According to r2SCAN, tetragonal Zr$_{2}$TiPd$_{4}$Sb$_{4}$ (space group I$\bar{4}$2m, No. 121) (at a temperature of 300 K) has a κ$_{L}$ along a in a single 100 nm grain of 4.4 W m-1 K-1, a κ$_{L}$ along b in a single 100 nm grain of 4.4 W m-1 K-1 and an intragranular κ$_{lat}$ along the c axis (grain size 100 nm) of 3.5 W m-1 K-1.
At the r2SCAN level, layered LiRhO$_{2}$ (at a temperature of 300 K) shows a κ$_{L}$ along a in a single 100 nm grain of 7.1 W m-1 K-1, a κ$_{L}$ along b in a single 100 nm grain of 7.1 W m-1 K-1 and an intragranular κ$_{lat}$ along the c axis (grain size 100 nm) of 2.1 W m-1 K-1.
At the r2SCAN level, trigonal Ba$_{3}$MgRu$_{2}$O$_{9}$ (space group P$\bar{3}$m1, No. 164) (at a temperature of 600 K) shows a κ$_{L}$ along a in a single 100 nm grain of 2.6 W m-1 K-1, a κ$_{L}$ along b in a single 100 nm grain of 2.6 W m-1 K-1 and an intragranular κ$_{lat}$ along the c axis (grain size 100 nm) of 2.4 W m-1 K-1.
At the r²SCAN+rVV10 level, tetragonal Cd$_{2}$SnGeAs$_{4}$ (space group I$\bar{4}$, No. 82) (at a temperature of 300 K) shows a κ$_{L}$ along a in a single 100 nm grain of 2.8 W m-1 K-1, a κ$_{L}$ along b in a single 100 nm grain of 2.8 W m-1 K-1 and an intragranular κ$_{lat}$ along the c axis (grain size 100 nm) of 2.5 W m-1 K-1.
At the r2SCAN level, triclinic Zn$_{2}$(SO$_{3}$)(SO$_{4}$) (space group P$\bar{1}$, No. 2) (at a temperature of 300 K) shows a κ$_{L}$ along a in a single 100 nm grain of 1.1 W m-1 K-1, a κ$_{L}$ along b in a single 100 nm grain of 1.4 W m-1 K-1 and an intragranular κ$_{lat}$ along the c axis (grain size 100 nm) of 1.7 W m-1 K-1.
At the r²SCAN+rVV10 level, W2Te3Se (space group Pm) (at 600 K) (remark: metallic, and in good metals electrons carry most of the heat; the lattice part leaves out scattering by electrons, so may be too high) shows a κ$_{L}$ along a in a single 100 nm grain of 4.8 W m-1 K-1, a κ$_{L}$ along b in a single 100 nm grain of 3.4 W m-1 K-1 and an intragranular κ$_{lat}$ along the c axis (grain size 100 nm) of 0.24 W m-1 K-1.
According to r2SCAN, tetragonal Ca$_{4}$SiP$_{4}$ (space group P4$_{2}$/nmc, No. 137) (at a temperature of 600 K) has a κ$_{L}$ along a in a single 100 nm grain of 2.0 W m-1 K-1, a κ$_{L}$ along b in a single 100 nm grain of 2.0 W m-1 K-1 and an intragranular κ$_{lat}$ along the c axis (grain size 100 nm) of 1.6 W m-1 K-1.
According to r2SCAN, monoclinic SnIrS (space group P2$_{1}$/c, No. 14) (at a temperature of 300 K) has a κ$_{L}$ along a in a single 100 nm grain of 4.5 W m-1 K-1, a κ$_{L}$ along b in a single 100 nm grain of 5.8 W m-1 K-1 and an intragranular κ$_{lat}$ along the c axis (grain size 100 nm) of 5.2 W m-1 K-1.